{"compound": "amorphous SiO₂ with 4.1 OH per 100 Å² of surface", "system": "reaction C3H9OSi* + H* → C3H10OSi at a full inhibitor layer of (diethylamino)trimethylsilane (bound by SiMe3(NEt2) + H* → SiC3H9* + C4H11N; 2.8 per nm²), cell footprint 1.45 nm²", "method": "transition-state theory on rev-vdW-DF2//r2SCAN+rVV10", "remark": "r2SCAN+rVV10 missed its lab check on layers' densities and losses; a lower path may exist; an unconfirmed saddle; one patch of a glass that a learned potential made; the slab has a lower form; with estimated vibrations", "Arrhenius activation energy of the forward reaction (250 °C) [eV]": 1.44, "log10 of the rate constant of the forward reaction in s⁻¹ (250 °C)": -0.4, "log10 of the reverse rate constant in s⁻¹ (250 °C)": 10.8}
{"compound": "amorphous Al2O3 with 7.2 OH per nm²", "system": "reaction C3H9OSi* + H* → C3H10OSi at a full inhibitor layer of (dimethylamino)trimethylsilane (bound by SiMe3(NMe2) + H* → SiC3H9* + C2H7N; 2.7 per nm²), 1.11 nm² cell", "method": "transition-state theory on r2SCAN+rVV10", "remark": "this method missed its lab check on layers' densities and losses; one patch of a glass that a learned potential made; the slab has a lower form", "Arrhenius activation energy of the forward reaction (250 °C) [eV]": 0.48, "log10 of the prefactor of the forward reaction in s⁻¹ (250 °C)": 12.9, "log10 of the rate constant of the forward reaction in s⁻¹ (250 °C)": 8.3, "log10 of the reverse rate constant in s⁻¹ (250 °C)": 12.8, "Arrhenius activation energy of desorption of the gaseous product (250 °C) [eV]": 1.06, "log10 of the prefactor of desorption of the gaseous product in s⁻¹ (250 °C)": 19.1}
{"compound": "amorphous HfO2 with 6.7 OH per nm²", "system": "reaction C3H9OSi* + H* → C3H10OSi at a full inhibitor layer of hexamethyldisilazane (bound by SiMe3(NHSiMe3) + H* → SiC3H9* + SiC3H11N; 2.5 per nm²), 1.19 nm² cell", "method": "transition-state theory on rev-vdW-DF2//r2SCAN+rVV10", "remark": "r2SCAN+rVV10 missed its lab check on layers' densities and losses; one patch of a glass that a learned potential made", "Arrhenius activation energy of the forward reaction (250 °C) [eV]": 0.64, "log10 of the rate constant of the forward reaction in s⁻¹ (250 °C)": 6.3, "Arrhenius activation energy of desorption of the gaseous product (250 °C) [eV]": 1.22, "log10 of the rate constant of desorption of the gaseous product in s⁻¹ (250 °C)": 6.7}